Computed values

Y2Ni3Al4Si6 (I4/mmm) | PBE | ΔHf: -0.51 eV atom⁻¹
hexagonal In4Co2Hf3 (P-6) | r²SCAN | ΔHf: -0.22 eV atom⁻¹